1. Co2ZnSn in Fm-3m: DFT (r2SCAN) DOS near E_F (about ±0.2 eV) 0.512 states/eV per atom, mean Fermi speed 5.594 10⁵ m/s, DOS spin polarization near E_F -1.45 %, maximum site-projected spin moment 0.734 μB
2. ZrSi₂ (zirconium disilicide) in Cmmm: LDA (VWN) DOS near E_F (about ±0.2 eV) 0.330 states/eV per atom
3. RhIrMo₂ in P4/mmm, (001) biaxial strain, ε_∥ = +2.4%, ε_⊥ = 0: r2SCAN-L DOS near E_F (about ±0.2 eV) 0.570 states/eV per atom, mean Fermi speed 6.380 10⁵ m/s, E_strained − E_unstrained 31.66 meV per atom, average in-plane stress (tensile positive) 14.09 GPa
4. CoSn2 in Fm-3m, +0.5% biaxial strain in the (001) plane: optB88-vdW DOS near E_F (about ±0.2 eV) 0.674 states/eV per atom, mean Fermi speed 4.851 10⁵ m/s, E_strained − E_unstrained 0.531 meV per atom, average in-plane stress (tensile positive) 0.731 GPa